Computed values

Within optB88-vdW, SrCdSbBr [R-3m] is found to have a theoretical maximum bandgap in the neighbourhood of the Fermi energy of 0.323 eV and a theoretical highest occupied to lowest unoccupied eigenvalue gap of 0.323 eV.

Within HSE06 hybrid DFT, a (010) slab of Sr2ZnPBi [P21/m] (6.7 Å slab) is found to have a mean nearest-neighbour (NN) spacing of 2.672 Å, a film thickness (nucleus to nucleus) of 5.946 Å and a separation of the closest pair of atoms of 2.208 Å.

SiSn [P2/m] was studied in HSEsol, where its density of electronic states g(E) within roughly 0.4 eV on either side of the Fermi level equals 0.087 states/eV per atom.

Within r2SCAN meta-GGA, a (100) slab of BeGeN2 [Pna21] (7.7 Å slab) is found to have an ionization energy of 5.61 eV.